[HSE06] Al1 Cu1 Nb1 in P6_3/mmc, #194 (remark: doubtful: it includes the strain energy of another functional's geometry): heat of formation = -0.20 eV per atom